First-principles data

formula & space group & system & method & remark & result \\
\hline
clean Rh(111) & - & ordered monolayer of the thiol C11H25NS (R-SH → RS* + ½ H2, R = 11-aminoundecyl), areal density 4.6 nm⁻², 2-molecule supercell & rev-vdW-DF2 & this kind of calculation missed its lab check & monolayer thickness (from the uncoated surface's top atom to the molecules', not counting H) 13.9 Å \\
amorphous InGaZnO_x (In/Ga/Zn molar ratio 1/2/1) & - & Ga atom (bonded to 4 O; 2.75 Å from the defect) at interstitial H (charge -1; as H on metal; nearest metals Ga at 1.6 Å, Zn at 2.6 Å, Ga at 2.8 Å, Zn at 2.9 Å and In at 3.0 Å) & HSE06 on r2SCAN geometries & such values missed their lab check; a learned potential made the glass; usually not the lowest form at this charge; includes a lasting rearrangement of the glass; the sign means little, as η is near 1 & quadrupole coupling C_Q of ⁷¹Ga 20.0 MHz \\
α-Al2O3 & R-3c & La on Al's site next to Zr on Al's site, charge -1, spin 1, about C1 symmetry, nucleus: Al with 6 O at 1.73 to 2.03 Å, 3.32 Å from the atom with the most spin & DD-PBE0 on HSE06 geometries & the isotropic part lacks core polarization & isotropic ²⁷Al hyperfine coupling a 13.8 MHz; axial ²⁷Al hyperfine coupling b (A∥ = a + 2b) 0.78 MHz \\
amorphous InGaZnO_x (In/Ga/Zn molar ratio 1/3/6) & - & H atom (neighbours Zn at 1.69 Å (which has 2 O), Zn at 1.79 Å (3 O); nearest O at 2.52 and 2.61 Å) at an O vacancy with one H 2.9 Å away (charge -1; as H on metal; the missing O was bonded to 1 Ga and 3 Zn; the metals nearest to the vacant site are Zn at 1.7 Å, Ga at 1.7 Å, Zn at 1.7 Å, Zn at 2.6 Å and Zn at 2.9 Å) & r2SCAN & such values missed their lab check, which had only other elements; a learned potential made the glass; metals trap two of the electrons, and in HSE06 such forms are almost never as stable as charge +1 & quadrupole coupling C_Q of ²H -0.037 MHz; field-gradient asymmetry η 0.80 \\
dimolybdenum carbide (Mo$_2$C) & Pbcn & O at an interstitial site (O$_\text{i}$), p(O$_2$) = 1 bar, compound formation neglected & r2SCAN+rVV10 on rescaled r2SCAN geometries & not checked against measurements; the lowest interstitial has a host atom off its site, which may take a high barrier to reach; in the undisturbed crystal it would dissolve less, bind to vacancies more strongly and perhaps move faster; beyond the dilute limit, so only a formal value & log10 of the solubility in O atoms per host atom (100 °C) 1.9; log10 of the solubility in O atoms per host atom (400 °C) -1.1 \\
the reaction Ir(MeCp)(chd)* → Ir(chd)* + (MeCp)* on Ir(111) precovered with 5.6 CO per nm² & - & 1.61 nm² cell, chd: 1,3-cyclohexadiene & RPBE//rev-vdW-DF2 & DFT didn't follow the whole path & reverse activation barrier from the separately adsorbed products 2.75 eV \\
α-cristobalite SiO$_2$(101) surface with 4.9 single silanol groups per nm² & - & band of the rock of CH3 bonded to N (mixed with the antisymmetric deformation of CH3 bonded to N; the highest in wavenumber of 3 such; 3 modes per cell) at the reacting site after the step O-H* + HfCp(NMe2)3 → O-Hf(NMe2)3* + CpH, A$_{cell}$ = 1.6 nm² & r2SCAN+rVV10 & such values missed their lab check in r2SCAN+rVV10; the product may have lower forms & harmonic wavenumber (intensity-weighted mean) 1271 cm-1 \\
amorphous Si2N2O & - & reaction Si-N + H2S → Si-SH + H-N of one molecule with one Si-N bond, at one 1.73 Å bond picked as typical, with the attacked Si bonded to 1 O and 3 N, and the leaving N to 3 Si at angles of 108° and 111° to the bond & PBE0-D3(BJ) on r2SCAN+rVV10 geometries & a learned potential made the glass; the attacked bond doesn't fully break & theoretical gap of the cell at Γ (at the transition state) 4.88 eV; theoretical gap of the cell at Γ (in the product) 4.84 eV \\
baddeleyite-type hafnium oxide & - & Rh on the Hf site (Rh$_\text{Hf}$), charge 0, spin 1/2, about C1 symmetry, nucleus: O with 1 Rh at 1.96 Å and 2 Hf at 2.07 to 2.09 Å, 1.96 Å from the atom with the most spin & PBEsol on HSE06 geometries & - & isotropic ¹⁷O hyperfine coupling a -1.16 MHz; axial ¹⁷O hyperfine coupling b (A∥ = a + 2b) -3.72 MHz; quadrupole coupling eQVzz/h of ¹⁷O -5.93 MHz; net spin on the atom (in its Voronoi cell) 0.013 electrons \\
the reaction HI* + O* → OH* + I* on Mo(110) precovered with 10.7 O per nm² & - & 1.12 nm² cell & harmonic transition-state theory on optB88-vdW//rev-vdW-DF2 & the same calculation in rev-vdW-DF2 missed its lab check on clean surfaces' barriers; the layer has a lower arrangement that the search missed & log10 of the forward rate constant in s⁻¹ (200 °C, per site at unit coverages) 6.0; log10 of the forward rate constant in s⁻¹ (300 °C, per site at unit coverages) 7.2; log10 of the forward rate constant in s⁻¹ (400 °C, per site at unit coverages) 8.0; log10 of the backward rate constant in s⁻¹ (300 °C, per site at unit coverages) -1.8 \\
OH/H-terminated AlN(10-10) (one OH on each top-layer Al, one H on each top-layer N) & - & C atom (bonded to 3 H and In; one of 3 alike) of intact adsorbed InMe3, areal coverage of 1.08 per square nanometer & PBEsol ΔSCF on r2SCAN+rVV10 geometries & not checked against measurements; the surface is metastable, as it has a lower form & core-level C 1s binding-energy shift (relative to C bonded to 3 H and In in gaseous InMe3) -1.53 eV \\
W(CO)$_4$⁺ + THF + 2 e⁻ channel of gas-phase electron-impact ionization of W(CO)$_4$(thf) & - & thf: tetrahydrofuran & B2GP-PLYP-D3(BJ)//ωB97X-D3(BJ) & not checked against measurements & thermochemical threshold energy at 0 K 10.04 eV \\
the gas-phase protolysis InCl3 + (CH3)3CNH2 → In((CH3)3CNH)Cl2 + HCl & - & - & collision-limit rate theory on PW6B95-D3(BJ)//ωB97X-D3(BJ) & the same calculation in ωB97M-V missed its lab check on rates; no saddle was found, and the real rate may be far lower; the pair may be trapped as a complex & log10 of an upper bound on the rate constant in cm³ molecule⁻¹ s⁻¹ (100 °C, high-pressure limit) -22.0; log10 of an upper bound on the rate constant in cm³ molecule⁻¹ s⁻¹ (200 °C, high-pressure limit) -19.5; log10 of an upper bound on the rate constant in cm³ molecule⁻¹ s⁻¹ (300 °C, high-pressure limit) -17.9; log10 of an upper bound on the rate constant in cm³ molecule⁻¹ s⁻¹ (400 °C, high-pressure limit) -16.7 \\
magnesium oxide (MgO) & - & Na–vacancy defect pair (Na$_\text{Mg}$–V$_\text{O}$), charge +1, atom: Mg with 5 O at 1.96 to 2.07 Å, 2.3 Å from the defect & r2SCAN & - & Bader charge of Mg (ground state) 1.65 e; change in the Bader charge of Mg (from the perfect crystal) -0.02 e \\
free-standing wz-ZnO(0001) (bulk space group P6_3mc, thickness of 7 cation layers) & - & 2×2 cell, with 2 × (OH⁻ added on the positive face and H⁺ added on the negative face), doped with 2 N for O and 1 O vacancy per 36 Å² cell, dopants in the outermost cation layer at the polarization's negative face & LDA on r2SCAN+rVV10 geometries & not checked against measurements & solution energy (taking up NH3 and giving off H2O) 1.677 eV per N \\
monoclinic zirconia & - & La–Ti defect pair (La$_\text{Zr}$–Ti$_\text{Zr}$), charge -2, spin 1/2, about C1 symmetry, nucleus: O with 2 Zr at 2.03 to 2.06 Å and 1 Ti at 2.10 Å, 2.1 Å from the atom with the most spin & HSE06 & - & isotropic ¹⁷O hyperfine coupling a 2.31 MHz; axial ¹⁷O hyperfine coupling b (A∥ = a + 2b) -1.57 MHz; quadrupole coupling eQVzz/h of ¹⁷O -0.51 MHz; field-gradient asymmetry η 0.54; net spin on the atom (in its Voronoi cell) 0.011 electrons; net p spin on the atom (in its PAW sphere) -0.001 electrons \\